{"formula": "Zr2SiAsSe2", "sg": "P-4m2", "xc": "r2SCAN", "unscreened plasma frequency ωp from the r²SCAN functional [eV]": 4.00, "ρ(300 K) for 8 nm × 8 nm wire from r2SCAN [μΩ cm]": 42.7, "phonon-limited resistivity at 77 K from the Ziman formula (r2SCAN) [μΩ cm]": 4.78, "temperature coefficient of resistivity (TCR) due to electron-phonon scattering at 300 K [% per K]": 0.37, "electron transport lifetime τtr at 300 K (Drude model, r2SCAN) [fs]": 8.6, "maximum-to-minimum directional resistivity ratio from the r²SCAN functional": 7.91}
{"formula": "LaThBeSi3", "sg": "C2221", "xc": "r2SCAN", "unscreened plasma frequency ωp from the r²SCAN functional [eV]": 3.55, "ρ(300 K) for 8 nm × 8 nm wire from r2SCAN [μΩ cm]": 45.8, "phonon-limited resistivity at 77 K from the Ziman formula (r2SCAN) [μΩ cm]": 3.41, "temperature coefficient of resistivity (TCR) due to electron-phonon scattering at 300 K [% per K]": 0.40, "electron transport lifetime τtr at 300 K (Drude model, r2SCAN) [fs]": 12.5, "maximum-to-minimum directional resistivity ratio from the r²SCAN functional": 1.58}